First-principles data

r2SCAN+rVV10 predicts that the reaction 1/2 O2(g) → O(surface) on rhodium (111) surface, bare before adsorption, with 24.1 × 10¹⁴ O atoms/cm² adsorbed (A = 0.75 nm² per surface cell) (remark: this method missed its lab check; a rebuilt layer, which a real surface needn't reach; r2SCAN+rVV10's magnetism here may be an artefact) has a coverage-averaged reaction energy, 0 → this coverage of -1.41 eV and a mean energy of reaction for raising the coverage from 16.1 per nm² to this value of -1.23 eV.